{"formula": "the reaction Ir(acac)(CO)2(g) + 3 HCOOH(g) → Ir(s) + 10 CO(g) + 13/2 H2(g)", "case": "acac: acetylacetonate", "xc": "CCSD(T) with measured sublimation enthalpies", "reaction enthalpy ΔH at T = 298 K [eV]": 7.14}
{"formula": "reaction 3 [MoF5]2(g) → Mo(s) + 5 MoF6(g)", "xc": "ωB97M-V with measured sublimation enthalpies", "remark": "this method missed its lab check", "reaction enthalpy ΔH at T = 298 K [eV]": 3.06}
{"formula": "reaction Rh(Me-amd)(CO)2(g) + 13/2 H2O2(g) → Rh(s) + 4 CO2(g) + 2 HCN(g) + 3 H2(g) + 7 H2O(g)", "case": "Me-amd: N,N'-dimethylacetamidinate", "xc": "ωB97M-V with measured sublimation enthalpies", "remark": "this method missed its lab check", "reaction enthalpy ΔH at T = 298 K [eV]": -19.52}
{"formula": "the reaction Ru(tmm)(CO)3(g) + CH3OH(g) → Ru(s) + CH3C(CH2)CH3(g) + HCHO(g) + 3 CO(g)", "case": "tmm: trimethylenemethane", "xc": "ωB97M-V with measured sublimation enthalpies", "remark": "this method missed its lab check", "reaction enthalpy ΔH at T = 298 K [eV]": 0.85}